Computed values

HfSiO4 (I41/amd), La on Hf's site next to interstitial H, in its lowest form at each charge; HSEsol (remark: the supercell may bias an open shell's anisotropy; not checked against measurements); linear strain dependence of the formation energy under in-plane biaxial tension on (001), defect charge +1, Fermi level pinned at the valence band edge: -314 meV/%; rate of change of the formation energy with uniaxial-stress tensile strain along [100], q = +1, Fermi energy at the valence band edge, lowest value over orientations: -179 meV/%; max. dE_f/dε over orientations (uniaxial stress ∥ [100], tensile ε > 0, q = +1, E_F = E_VBM): -117 meV/%